| crystal | case | functional | remark | static dielectric tensor component ε11 = ε22 at constant strain (3 ∥ c) | static relative permittivity εr along c at constant strain | ion-clamped dielectric constant perpendicular to c | electronic contribution-only relative permittivity ε∞,33, 3 ∥ c |
|---|---|---|---|---|---|---|---|
| wurtzite ZnS containing 25 at.% calcium relative to total cations | zero pressure, one Zn₃₆Ca₁₂S₄₈ SQS | r²SCAN+rVV10 | not checked against measurements | 8.99 | 10.31 | 5.05 | 5.14 |